Calculated properties

[r2SCAN molecular dynamics] initially clean TiN(100) with 11.2 O atoms added per nm², recoil ejection of O from the surface, PKA: outermost O with 2 O–Ti bonds to the surface, E_PKA = 10.04 eV, direction: outward normal, cell: 0.71 nm², temperature: 0 K, one trajectory: outward normal displacement of O at t = 67.96 fs = 3.55 angstrom
[DFT (r2SCAN)] amorphous mixed oxide of indium, gallium and zinc in the atomic proportions 5:1:3, Zn atom (bonded to 5 O at 1.97 to 2.26 Å), quenched sample no. 6, free of defects (remark: such values missed their lab check; a learned potential made the glass): ⁶⁷Zn C_Q = 22.4 MHz, asymmetry ηQ of the quadrupole coupling tensor = 0.29
[r2SCAN+rVV10] a Si dangling bond (backed by three C) near the interface of nitrided SiO2 on the polar faces of 4H-SiC, 0.7 Å into the 4H-SiC from interface 1, the Si face, (0001), of 4H-SiC against nitrided SiO2, total charge 0, reaction: Si-H + HF → Si-F + H2 (remark: one path at one site in one model; the products have a lower arrangement; not checked against measurements): reverse reaction barrier = 2.61 eV, energy difference between final and initial states, E_f − Ei = -0.95 eV
[r2SCAN on HSE06 geometries] wurtzite AlN, Sc–Zr complex (Sc_Al–Zr_Al), charge 0, spin 1/2, about C1 symmetry, nucleus: Sc with 4 N at 2.05 to 2.10 Å, part of the defect, 3.02 Å from the atom with the most spin (remark: not checked against measurements; the sign means little, as η is near 1): ⁴⁵Sc quadrupolar coupling constant CQ = 15.3 MHz
[ωB97M-V/C-PCM//B3LYP-D4 with no outer waters and a literature proton hydration energy] aqueous half-reaction [Co(C10H12N2O8)]⁻ + H2O + e⁻ ⇌ [Co(C10H12N2O8)(H2O)]²⁻, ligand, in any protonation state: ethylenediaminetetraacetate (remark: the same calculation in ωB97M-V/SMD missed its lab check): E°_red (vs. SHE) = 0.19 V
[HISS] near-interfacial V_O defect (neighbor substitution: 2 Hf → 2 La) in the all-amorphous HfO₂/In₂O₃ heterostructure, distance from interface 1 into the amorphous HfO₂: 5.4 Å (remark: one site in one model; a metastable level in HSE06; involves a charge at which the stack's own anions bond to each other; the same calculation in HSE06 missed its lab check): defect level (+2/+1) above EV of a-In₂O₃ = 2.41 eV
[LAK on r2SCAN geometries] amorphous Ga-Zn mixed oxide with a molar Ga-to-Zn ratio of 1:1, O atom (bonded to 2 Ga and 1 Zn; 2.68 Å from the defect) at an O vacancy (charge 0; the missing O was bonded to 2 Ga and 1 Zn; nearest metals Ga at 1.5 Å, Ga at 1.7 Å, Ga at 3.5 Å, Ga at 3.6 Å and Zn at 3.6 Å) (remark: such values missed their lab check; a learned potential made the glass; includes a lasting rearrangement of the glass): ¹⁷O C_Q = 4.61 MHz
[RPBE + harmonic transition-state theory on rescaled r2SCAN geometries and vibrations] NiSi (No. 62), Iᵢ diffusion, ground state I_Si with the Si atom pushed out, slow axis [001] (remark: not checked against measurements; the lowest interstitial has a host atom off its site, which may take a high barrier to reach; the small cell strains the interstitial, raising its energy; the small cell strains the saddle, raising its energy; one saddle of the network is mostly a move of host atoms, with an assumed prefactor; most of the impurity would be trapped at vacancies, so a measured diffusivity would be lower): common logarithm of the diffusion constant in m² s⁻¹ at 100 °C = -34.3, common logarithm of the diffusion constant in m² s⁻¹ at 400 °C = -22.0, common logarithm of the diffusion constant in m² s⁻¹ at 800 °C = -16.4, Arrhenius activation energy Ea of diffusion at 400 °C = 2.03 eV, log₁₀[D₀/(m² s⁻¹)] at 400 °C = -6.8
[DFT (PBEsol)] hydroxylated monoclinic HfO2(-111), with 2.3 terminal OH and 2.3 bridging OH per nm², band of the bend of OH bonded to two Hf (the 2nd highest in wavenumber of 3 such; one mode per cell) at the reacting site before the step O-H* + HfCp2Cl2 → O-Hf(C5H5)2Cl* + HCl, 1.3 nm² cell (remark: such values missed their lab check in r2SCAN+rVV10; other bonds also changed, which the equation doesn't show): harmonic frequency = 703 cm-1
[DFT (r2SCAN)] Ru on Ti sites of the (113) twin boundary in the C54 polymorph of TiSi₂, solute loading 1.4 atoms nm⁻², a the shortest axis, c the longest: shortest ruthenium-silicon distance = 2.39 angstrom, Bader charge qB of the Ru impurity = -1.02 e, GB expansion along the plane normal, referenced to the clean GB = 0.00 angstrom
[LAK with a full core hole on r2SCAN geometries] InGaZnO₄ in a low-density amorphous state at 4.75 g/cm³, O atom (neighbours Zn at 1.85 Å (which has 3 O), Zn at 1.93 Å (4 O), In at 2.04 Å (4 O); 2.91 Å from the defect) at an O vacancy (charge 0; the missing O was bonded to 1 In and 1 Ga; nearest metals In at 1.6 Å, Ga at 1.6 Å, In at 3.2 Å, Zn at 3.6 Å and Ga at 3.8 Å), 1 eV broadening, energies calibrated against the measured ZnO peak (remark: not checked against measurements; a learned potential made the glass): O K-edge XAS peak cross-section (1st of 3 peaks) = 1.31 Mb, O K-edge XANES peak height (absolute cross section, 2nd of 3 peaks) = 0.60 Mb, O K-edge XANES peak cross-section (peak 3 of 3) = 0.45 Mb
[hybrid DFT (HSE06)] diamond-cubic Ge, vacancy–F complex (v_Ge–Fᵢ), lowest-energy structure taken separately for each charge: relaxation volume of the defect with charge 0 = -3.9 Å^3, lower bound over defect orientations of the formation energy change per unit tensile biaxial strain in the (001) plane, defect charge 0 = -18 meV/%, largest (most positive or least negative) strain derivative of the formation energy among defect orientations, (001) biaxial tension, q = 0 = 105 meV/%, strain sensitivity of the defect formation energy under [110] uniaxial tensile stress, signed minimum over orientations (q = 0) = -37 meV/%, maximum ∂E_form/∂ε over orientations, uniaxial tension along [110] with lateral relaxation, charge state 0 = 139 meV/%
[HSE06+D3(BJ)//r2SCAN+rVV10] a 2-atom Mn cluster on monolayer 1T-PtSe2, lowest form found, unreacted with the surface (remark: the same calculation in r2SCAN+rVV10 missed its lab check; rests on an intact structure that is metastable against reacting with the surface; the flat form isn't level): cluster binding energy per atom vs. separated adatoms on the surface (positive = bound) = 0.38 eV, energy cost of splitting off one atom as an isolated adatom = 0.75 eV
[PBEsol on HSE06 geometries] HfZrO₄ (No. 7), C–Ga complex (C_O–Ga_Hf), polar orthorhombic phase, Hf and Zr in alternate (001) planes, charge 0, spin 1/2, on the O site with 2 Hf and 1 Zr at a mean 2.11 Å, about C1 symmetry, nucleus: Hf with 7 O at 2.09 to 2.29 Å, 3.06 Å from the atom with the most spin (remark: this charge is never the stable one; the isotropic part lacks core polarization): Hf-177 isotropic HFCC = 26.5 MHz, dipolar ¹⁷⁷Hf hyperfine coupling constant T (A∥ = a_iso + 2T) = 1.42 MHz
[HSE06-D3//r2SCAN+rVV10] MoO2Cl2 adsorbed on GaAs(100)-(2×2), ending in As dimers with one H each, coverage 0.78 per nm², intact (remark: not checked against measurements): adsorption energy E_ads (negative = exothermic) = -1.13 eV
[DFT (r2SCAN)] Mo on the Al site at the coincidence interface between RuAl(110) and Ta-terminated TaN(0001) in the WC structure, solute substitution for Al at a distance of 3.2 Å from the interface plane, one solute per 1.51 nm², 6:10 surface-cell coincidence, 24.7° rotation, strain on TaN 1.6% and -0.5% (remark: not checked against measurements; an idealized interface, with no sites tried inside the TaN): solute binding energy relative to a substitutional site in bulk RuAl, negative if bound = 0.09 eV
[ωB97X-D3(BJ)] gas-phase formation of Rh(CH₃CH₂O)(CO)₄ and H₂ from RhH(CO)₄ and CH₃CH₂OH by protonolysis: Rh-O distance (new bond, first product) = 2.01 angstrom, BO_Mayer(Rh–O) of the new bond in product 1 = 0.78, net atomic charge of Rh in the first product by Hirshfeld partitioning = 0.27 e, length of the new H-H bond in the second product = 0.76 angstrom, Mayer bond order of the new H-H bond in the second product = 1.00
[harmonic transition-state theory on optB88-vdW//rev-vdW-DF2] dissociation step *Ru(PF₃)₅ → *Ru(PF₃)₄ + *PF₃ on O/Ru(0001) with 5.0 O atoms per nm² already on the surface, supercell area of 1.59 nm² (remark: the same calculation in rev-vdW-DF2 missed its lab check on clean surfaces' barriers; the barrier may be too high, as the path starts above the reactants' lowest state; may be too fast, as any rise to the separated fragments isn't counted; further bonds break past the saddle): log10 k_fwd (s⁻¹) at 200 °C = -3.8, log10 k_fwd (s⁻¹) at 300 °C = -0.9, log10 k_fwd (s⁻¹) at 400 °C = 1.1, log10(reaction probability per collision from the gas) at 300 °C, site blocking by the layer ignored = -11.1
[r2SCAN on PBEsol geometries] Ta (No. 229), Y substituting for Ta at a ⟨100⟩ edge dislocation, Burgers vector b = ⟨100⟩, ξ = ⟨011⟩, glide on (011), linear defect density of 1 per 9.3 Å (remark: this method missed its lab check): defect–dislocation binding energy, positive for attraction = 2.41 eV
[harmonic transition-state theory on RPBE//rev-vdW-DF2] SiHCl₃* → SiHCl₂* + Cl* over Si-terminated Mo₃Si(110) in the presence of 3.7 PF₃ per nm², supercell area of 1.35 nm² (remark: a lower path, on which other bonds change too, may exist): log10 of the reverse rate coefficient in s⁻¹ per surface site at 300 °C, for unit coverages of the reacting species = 5.0
[PBEsol on HSE06 geometries] α-Al2O3 (R-3c), Hf on Al's site next to interstitial H, charge -1, spin 1/2, about C1 symmetry, nucleus: O with 3 Al at 1.81 to 1.91 Å and 1 Hf at 2.09 Å, 2.09 Å from the atom with the most spin: Fermi contact hyperfine coupling a_iso of ¹⁷O = -2.63 MHz, A_dip(¹⁷O) (A∥ = A_iso + 2A_dip) = -4.47 MHz, site spin magnetisation (Voronoi-cell integration) = 0.053 electrons
[r2SCAN+rVV10] α-cristobalite SiO2(101) with 4.9 single silanols per nm², band of the O-H stretch of OH bonded to Si (one mode per cell) at the reacting site after the step O-HfI3* + H2O → O-HfI2(OH)* + HI (earlier: HfI4 binds at O-H and loses I as HI), 1.6 nm² cell (remark: not checked against measurements; the product may have lower forms): IR intensity per cell from the dynamic dipole normal to the surface = 5.2 km/mol
[DFT (PBEsol)] HfSiO4 (I41/amd), Au migration by the interstitial mechanism, path: the lowest for long-range travel along one line, charge +1 (remark: not checked against measurements): Em = 0.20 eV, migration volume ΔVm = ∂Em/∂P = -0.4 Å^3, ∂Em/∂ε_biax in the (001) plane, tensile strain positive = -9 meV/%, strain derivative of the migration barrier for uniaxial stress along [100] (tensile strain positive) = -4 meV/%
[DD-RSH-CAM] Ga₇AlAs₈ (No. 216), substitutional Mg impurity at the Ga site, ordered alloy, 24g, As×4 at 2.46 Å on average (remark: this method missed its lab check): highest thermodynamically stable charge state = 0.00 e, lowest stable charge state = -1 e